Calculated properties

When Al–O bond rupture upon OH⁻ attack on the Al-silicate model compound Al(OH)₂(H₂O)-OSi(OH)₃ in aqueous media (3 further explicit waters, etchant at 1 mol/L) is calculated with PBE0-D3(BJ)/SMD//B3LYP-D4 (remark: this method missed its lab check; includes the metal's uptake of water; the metal may hold too few waters; forms with a further bridge, which can be much lower, were left out), the Gibbs energy of the reactant complex relative to the separated reactants (25 °C) is -74.5 kJ/mol and the Gibbs energy of the product complex relative to the separated reactants (25 °C) is -60.9 kJ/mol.